Simulation summary

With r2SCAN, we obtain for the (101) surface of Ra2TeF2 [I4/mmm] (8.5 Å film) an electron affinity of 0.62 eV. Calculations on a film, in (10-10) orientation, of ordered Zr0.5Ti0.5Mn2 (about 12 Å thick, with Fe for the outermost Mn) with PBEsol (remark: doubtful) yield a mean distance to the nearest neighbour of 2.455 Å, a height between the outermost atoms of 11.20 Å and a distance from a replaced site to the nearest atom of the rest of the film of 2.365 Å. With PBEsol, we obtain for the (101) surface of Nb4CrSi3 [I4/mcm] (8.8 Å film) a surface energy of 2.58 J/m². Calculations on Pb incorporated on the Pd sublattice in C11b Ti2Pd (1 in 9) with HSE06 yield a density of states within about 0.4 eV of the Fermi level of 0.515 states/eV per atom. Calculations on I substituting for Te (site 1 of 4) in Hf3S2Te4 [P3m1] (1 in 16) with rVV10 yield a density of states within about 0.4 eV of the Fermi level of 0.293 states/eV per atom. Calculations on a neutral O interstitial defect in Pd5Au2Sb [No. 12] (32-atom cell) with HSE06 yield a density of states within about 0.4 eV of the Fermi level of 0.295 states/eV per atom. Calculations on BaCuAgO2 [No. 15] with r2SCAN yield a mean distance from Cu to its 2 nearest neighbours of 1.822 Å and a mean distance from Ag to its 2 nearest neighbours of 2.097 Å. Calculations on Ti2NiZn5 [No. 139] with r2SCAN yield a bulk modulus of 124 GPa. With PBEsol, we obtain for KCaSbI6 [No. 149] a bulk modulus of 10 GPa. With PBEsol, we obtain for TiW2 (110) [No. 139] (11.1 Å film) a density of states within about 0.2 eV of the Fermi level of 0.937 states/eV per atom. Calculations on the (100) surface of MgPb4Se5 [C2/m] (18.3 Å film) with HSE06 yield a mean distance to the nearest neighbour of 2.809 Å, a distance between the film's outermost nuclei of 16.71 Å and a shortest distance between two atoms of 2.572 Å. Calculations on Ag incorporated on the Mg sublattice (site 2 of 5) in Mg14InSn [No. 123] (1 in 28) with r2SCAN yield a density of states within about 0.4 eV of the Fermi level of 0.365 states/eV per atom. Calculations on the (11-20) surface of Mg3Y4Bi [R-3m] (13.3 Å film) with HSE12s yield a work function of 3.64 eV. Calculations on a 2D form of Ta2CSb2 [No. 166] (1 layer) with rVV10 (remark: doubtful) yield a work function of 4.46 eV. Calculations on BaPd2SnSb (100) [No. 129] (9.3 Å film) with PBEsol yield a surface energy of 0.83 J/m². Calculations on As incorporated on the Ge sublattice in nickel orthogermanate [No. 227] (1 in 4) with PBEsol yield a net spin moment of the cell of 15.04 μB and a largest spin moment on one atom of 1.522 μB.